Simulation summary

- SrMg$_4$AgZn$_2$ in R-3m, neutral zinc self-interstitial, 32-atom cell: GGA-PBEsol near-Fermi-level density of states (DOS, window half-width ≈ 0.4 eV) 0.427 states/eV per atom
- Zr3AlS in Cmcm, neutral S interstitial, 30-atom cell: HSE06 hybrid DFT near-Fermi-level density of states (DOS, window half-width ≈ 0.4 eV) 0.408 states/eV per atom
- TaSn$_4$S$_7$Se$_3$ in P3m1, substitutional indium impurity at the tin site (site 3 of 4), 1 in 12: DFT-LDA near-Fermi-level density of states (DOS, window half-width ≈ 0.4 eV) 0.230 states/eV per atom
- L12 Ni$_3$Si, substitutional gold impurity at the silicon site, 1 in 8: HSE06 hybrid DFT near-Fermi-level density of states (DOS, window half-width ≈ 0.4 eV) 0.567 states/eV per atom
- ordered Mg$_3$In$_{0.5}$Al$_{0.5}$ in P4/mmm, substitutional manganese impurity at the magnesium site (next to 4 In and 8 Mg), 1 in 24: MS1 near-Fermi-level density of states (DOS, window half-width ≈ 0.4 eV) 0.416 states/eV per atom, spin polarization around the Fermi energy -4.75 %, highest spin magnetic moment among all atomic sites 4.018 μB
- Ca2Pt4ZnSn3 in P-4m2, neutral Zn interstitial, 30-atom cell: AM05 near-Fermi-level density of states (DOS, window half-width ≈ 0.4 eV) 0.455 states/eV per atom
- Nb$_2$WMoSi$_8$ in Cmm2, neutral antisite tungsten on the silicon sublattice (next to 1 Mo, 4 Nb and 5 Si), 36-atom cell: GGA-PBEsol near-Fermi-level density of states (DOS, window half-width ≈ 0.4 eV) 0.287 states/eV per atom
- Pd$_6$InSb in P-6m2: GGA-PBEsol near-Fermi-level density of states (DOS, window half-width ≈ 0.4 eV) 0.450 states/eV per atom, polycrystalline shear modulus in the Voigt-Reuss-Hill approximation 47.37 GPa, Hill Young's modulus E$_H$ 130.5 GPa, elastic tensor component C$_{11}$ 260.6 GPa, elastic tensor component C$_{12}$ 138.4 GPa, elastic tensor component C$_{13}$ 127.8 GPa